| Compound | Symmetry | Case | Method | Result |
|---|---|---|---|---|
| C10H2I2O2S2 | P21/c | at 3 GPa | r2SCAN+D4 | harmonic mean of the directional hole effective masses 1.262 mₑ |
| NaCuMnSe2 | Cm, no. 8 | -0.8% isotropic strain within the (001) plane | DFT-HSE06 | largest local magnetic moment (spin contribution) 4.380 μB |